At the r2SCAN with semicore states level, a Ga atom (bonded to 4 O at 1.82 to 1.91 Å) in low-density amorphous structure of InGaZnO4 at 5.53 grams per cubic centimetre (pristine structure from quench run 4) (remark: such values missed their lab check; a learned potential made the glass) shows a quadrupole coupling C_Q of ⁷¹Ga of -20.0 MHz.